First-principles data

Rb2CoO3 [Cmce], (110) facet, 7.8-Å-thick slab / DFT (PBEsol) (remark: not the ground state) / surface energy: 0.33 J/m²